Within HISS+SOC, the (110) surface of SrPtO3 [Cmcm] (6.1 Å film) is found to have an electron affinity of 3.60 eV.
Within HSE06, intermetallic Fe2Pt2Pd5(010) surface [C2/m, #12] (5.7 Å slab) (remark: doubtful: the cells may be in different spin or electronic states, so their differences needn't come from the stated change) is found to have a vacuum work function of 4.81 eV.
scandium nickel silicide (Sc2Ni2Si) [Immm, #71] was studied in PET-OMat-S (machine-learned potential), where its volume equals 15.5 Å3/atom.
Within HSE06, a (010) slab of rubidium selenide (Rb2Se5) [C2/m, #12] (17.0 Å slab) is found to have a computed minimum vertical band gap of 1.579 eV.
Within r2SCAN+rVV10, 2H-SrNiO3 is found to have a hole conductivity effective mass (directional harmonic mean) of 3.579 m_e.
A (110) surface slab of intermetallic Ca3Pd2Au (thickness ≈ 7 Å, Cu substituted for the outermost Au) was studied in HSE06, where its computed energy band gap equals 0.00 eV.
Within HISS, an isolated sheet of HfVS2Se2 [C2/m, #12] (1-layer slab) is found to have a vacuum work function of 6.84 eV.
intermetallic MnFe2Ni2 [R-3m, #166] was studied in PBEsol, where its aggregate shear-wave velocity V_S equals 2.696 km s⁻¹ and its θ_D^el equals 408.3 K.